DFT results

[r²SCAN+rVV10] monoclinic La4PtN2Te2 (C2/m): m* of holes at 6° from the a-axis = 0.45 m₀, effective mass of holes in the b direction = 1.4 m₀, effective hole mass along a direction tilted 6° from the normal to the a–b plane = 1.9 m₀
[r2SCAN meta-GGA] bradaczekite (NaCu4(AsO4)3): hole effective mass along the c axis = 2.1 m₀, m_h* (⊥ bc plane) = 14 m₀
[r²SCAN+U] rhombohedral NaMnCl3 (R-3): in-plane (ab) hole effective mass = 4.7 m₀
[r²SCAN+rVV10] orthorhombic HgSe (Pnma): effective mass of holes in the b direction = 0.093 m₀, hole effective mass along the c axis = 0.65 m₀, hole eff. mass (a direction) = 5.8 m₀; vs lab value: HgSe (zinc blende, F-43m): hole mass = 0.78 m_e (single value)